Calculated properties

the Te + Xe system (two neutral atoms in free space) (lowest-energy state found, with respect to the isolated atoms) was studied in scalar-relativistic PBE0 (remark: not checked against measurements), where its interaction energy (1.4 Å apart) equals 75.10 eV, its interaction energy (1.5 Å apart) equals 52.89 eV, its interaction energy (1.6 Å apart) equals 37.07 eV, its interaction energy (1.8 Å apart) equals 17.80 eV, its interaction energy (2 Å apart) equals 8.268 eV and its interaction energy (2.2 Å apart) equals 3.752 eV.